BH3 on acac-precovered Mo(321) (1.8 acac/nm²), 1.67 nm² cell, acac: acetylacetonate by r2SCAN+rVV10//rev-vdW-DF2 (remark: the same calculation in rev-vdW-DF2 missed its lab check on clean surfaces; the layer has a lower arrangement that the search missed; the clean surface's cell may differ in width) → E_ads − E_ads(clean surface), positive if weaker -0.15 eV
Ru(Me-amd)2(CO)2 adsorbed on Ru(0001) precovered with 12.6 Si per nm², 1.59 nm² cell, Me-amd: N,N'-dimethylacetamidinate by rev-vdW-DF2 (remark: this method missed its lab check on clean surfaces; the surface itself rearranges; an adsorbed state may be short-lived; the layer has a lower arrangement that the search missed; the search may have missed a lower arrangement of the layer; the clean surface was searched harder than the layer; it binds differently on the clean surface) → E_ads − E_ads(clean surface), positive if weaker 3.83 eV
Ru(Me-amd)2(CO)2 adsorbed on Al-terminated RuAl(100) precovered with 14.9 Al per nm², 1.61 nm² cell, Me-amd: N,N'-dimethylacetamidinate by RPBE//rev-vdW-DF2 (remark: the same calculation in rev-vdW-DF2 missed its lab check on clean surfaces; the surface itself rearranges; the layer is metastable; it binds differently on the clean surface) → E_ads − E_ads(clean surface), positive if weaker 0.20 eV
H2 on EtCp-precovered Ir(211) (2.2 EtCp/nm²), surface cell area 1.82 nm² by optB88-vdW//rev-vdW-DF2 (remark: the same calculation in rev-vdW-DF2 missed its lab check on clean surfaces; an adsorbed state may be short-lived; it may split as it lands; the clean surface's cell may differ in width) → E_ads − E_ads(clean surface), positive if weaker -0.01 eV
Si2Cl6 adsorbed on the Ni/Si-terminated (111) surface of NiSi precovered with Ni at 7.8 nm⁻², surface cell area 1.16 nm² by RPBE//rev-vdW-DF2 (remark: the same calculation in rev-vdW-DF2 missed its lab check on clean surfaces; an adsorbed state may be short-lived; it binds differently on the clean surface) → E_ads − E_ads(clean surface), positive if weaker 0.15 eV
adsorbed CH3 on a CoSi(100) surface terminated by cobalt and silicon and already carrying 2.6 acetylacetonate ligands per square nanometer, 1.56 nm² cell, acac: acetylacetonate by r2SCAN+rVV10//rev-vdW-DF2 (remark: the same calculation in rev-vdW-DF2 missed its lab check on clean surfaces; the slab's lower magnetic state isn't used; the clean surface's cell may differ in width) → E_ads − E_ads(clean surface), positive if weaker 0.83 eV
SiH3SiH2SiH2 adsorbed on Ni-terminated δ-Ni2Si(100) (axes b < a < c) precovered with 5.7 CO per nm², 1.05 nm² cell by r2SCAN+rVV10//rev-vdW-DF2 (remark: the same calculation in rev-vdW-DF2 missed its lab check on clean surfaces; the layer rearranges into a higher form than its reference, and a lower one may exist; an adsorbate has partly split) → E_ads − E_ads(clean surface), positive if weaker 2.48 eV
SiH2Cl adsorbed on Si-terminated CoSi2(111) precovered with 3.4 (EtCp) per nm², 1.49 nm² cell by RPBE//rev-vdW-DF2 (remark: the same calculation in rev-vdW-DF2 missed its lab check on clean surfaces; the layer has a lower arrangement that the search missed; the clean surface's cell may differ in width) → E_ads − E_ads(clean surface), positive if weaker 0.95 eV
CH3 adsorbed on an Al/Ni-terminated NiAl(110) slab already carrying 3.0 Me-amd per nm², 1.64 nm² cell, Me-amd: N,N'-dimethylacetamidinate by RPBE//rev-vdW-DF2 (remark: the same calculation in rev-vdW-DF2 missed its lab check on clean surfaces; the clean surface's cell may differ in width) → E_ads − E_ads(clean surface), positive if weaker 0.53 eV
SiH2Cl2 on CH3O-covered, Si-terminated NbSi2(10-12) (CH3O coverage 7.8 nm⁻²), surface cell area 1.53 nm² by rev-vdW-DF2 (remark: this method missed its lab check on clean surfaces; the surface itself rearranges; an adsorbed state may be short-lived; it may split as it lands; it binds differently on the clean surface) → E_ads − E_ads(clean surface), positive if weaker 0.66 eV
SiHI2 adsorbed on silicon-terminated RhSi(011) with the MnP structure (lattice axes b < a < c) and a precoverage of 12.6 Si per nm², surface cell area 1.58 nm² by RPBE//rev-vdW-DF2 (remark: the same calculation in rev-vdW-DF2 missed its lab check on clean surfaces; an adsorbed state may be short-lived; the search may have missed a lower arrangement of the layer) → E_ads − E_ads(clean surface), positive if weaker 0.59 eV
Si3H8/Si-terminated Mo3Si(110) with an Br precoverage of 7.4 nm⁻², surface cell area 1.35 nm² by r2SCAN+rVV10//rev-vdW-DF2 (remark: the same calculation in rev-vdW-DF2 missed its lab check on clean surfaces; it may split as it lands; it binds differently on the clean surface) → E_ads − E_ads(clean surface), positive if weaker 1.86 eV
NO on Rh(111) with 2.5 Me-amd nm⁻² preadsorbed, 1.57 nm² cell, Me-amd: N,N'-dimethylacetamidinate by optB88-vdW//rev-vdW-DF2 (remark: the same calculation in rev-vdW-DF2 missed its lab check on clean surfaces; the clean surface's cell may differ in width) → E_ads − E_ads(clean surface), positive if weaker -0.25 eV
SiH3SiH2 adsorbed on Ru/Si-terminated CsCl-type RuSi(110) precovered with 16.5 Ru per nm², surface cell area 0.97 nm² by optB88-vdW//rev-vdW-DF2 (remark: the same calculation in rev-vdW-DF2 missed its lab check on clean surfaces; the program warned about an electronic state; an adsorbed state may be short-lived; a bond is so stretched that an adsorbate may be little more than its pieces) → E_ads − E_ads(clean surface), positive if weaker -0.09 eV
Si3H8 on tetragonal MoSi2(112), Si-terminated, precovered with C6H6 (1.8 nm⁻²), surface cell area 1.65 nm² by optB88-vdW//rev-vdW-DF2 (remark: the same calculation in rev-vdW-DF2 missed its lab check on clean surfaces; the clean surface's cell may differ in width) → E_ads − E_ads(clean surface), positive if weaker -0.20 eV